AlGaMn in No. 131, Ga_Mn× center, 24 atoms per supercell, pure elements as reference by PBEsol -> formation energy E_f 1.09 eV
Cd4MgSe2Te3 in No. 160 by r2SCAN -> cell volume per atom 32.3 Å3/atom
Pd2Ge in No. 157 by TM -> N(E) within ~0.4 eV of E_F 0.252 states/eV per atom
CuPt2 in No. 166, (10-11) slab, slab thickness = 11.6 Å by HSE06 -> N(E) within ~0.2 eV of E_F 0.665 states/eV per atom